Calculated properties

With r2SCAN+U and HSE06, we obtain for monoclinic Cr(SeO3)2 in P21/c a frequency of the highest polar LO mode of 833 cm^-1.
With r2SCAN and HSE06, we obtain for cubic barium indium ruthenium oxide Ba2InRuO6 in Fm-3m a frequency of the highest polar LO mode of 721 cm^-1.
Calculations on CuMg2F6 in P42/mnm with r2SCAN and HSE06 yield a frequency of the highest polar LO mode of 620 cm^-1.
With r2SCAN and r2SCAN+rVV10, we obtain for rhombohedral bismuth indium selenide Bi3InSe6 in R3m a frequency of the highest polar LO mode of 193 cm^-1.